First-principles data

compound & space group & functional & result \\
\hline
Ag3 Sb1 Se6 Y2 & C2/m & DFT-r2SCAN & average volume per atom 24.0 Å³ per atom \\
Ga5 Mn1 Sc1 & P4/mmm & DFT-r2SCAN & principal component of the electric field gradient at the scandium site -1.55 ×10²¹ V/m²; quadrupole asymmetry parameter for scandium 0.00; magnitude of the Sc quadrupole coupling constant 8.22 MHz; highest-frequency Sc NQR line 1.76 MHz; principal component of the electric field gradient at the manganese site 0.58 ×10²¹ V/m²; quadrupole asymmetry parameter for manganese 0.00 \\
Ag1 Mn1 Pd2 & P4/mmm & DFT-r2SCAN & 3d orbital population per Mn atom (occupied states) 5.4; E_F-referenced center of mass of the occupied Mn 3d partial DOS -3.09 eV; 4d orbital population per Pd atom (occupied states) 9.5; E_F-referenced center of mass of the occupied Pd 4d partial DOS -2.49 eV; 4d orbital population per Ag atom (occupied states) 9.8; E_F-referenced center of mass of the occupied Ag 4d partial DOS -4.65 eV \\
In5 Mn2 Zr4 & P2/m & DFT-r2SCAN & Zr 4d partial density of states at the Fermi level per eV per Zr atom 0.66; Mn 3d partial density of states at the Fermi level per eV per Mn atom 0.67; In 5s partial density of states at the Fermi level per eV per In atom 0.031; In 5p partial density of states at the Fermi level per eV per In atom 0.21 \\